DFT results

SnZn₅Mg₆ in Immm, no. 71 by DFT-r2SCAN -> ε_2 at 0.5 eV excluding the intraband (Drude) term 143, ε_2 at 0.75 eV excluding the intraband (Drude) term 45, ε_2 at 1 eV excluding the intraband (Drude) term 24, ε_2 at 1.25 eV excluding the intraband (Drude) term 18, ε_2 at 1.5 eV excluding the intraband (Drude) term 18, ε_2 at 2 eV excluding the intraband (Drude) term 22
Sr₈N₄S in F-43m, no. 216 by r2SCAN+rVV10 -> shear elastic modulus 9.1 GPa, modulus of elasticity in tension 25.5 GPa, lateral contraction ratio ν 0.40, ρ 3.68 g cm⁻³, inverse volume compressibility 43.1 GPa, universal anisotropy factor A_U 7.8